Simulation summary

formula, symmetry, system, functional, remark, net spin moment [μB per atom]
L12 TiCo3, Pm-3m, -, GGA-PBEsol, -, 0.60
Mn2SSe2, -, sheet, rVV10, -, 1.55
MnCu5, Amm2, -, GGA-PBEsol, not the ground state, 0.61
FeRuNi2Au4, P4mm, (1+1) SL, v2-sregTM, -, 0.49
Sc2Os3Co, R-3m, -, optB88-vdW, -, 0.07
Sc4Mn4Si3Ge, Pm, -, r2SCAN+rVV10, -, 1.12
MoWFe2Pt4, P4/mmm, (1+1) SL, LDA (VWN), -, 0.80
Pd2Pt2CoNi, P4mm, (1+1) SL, OFR2, -, 0.70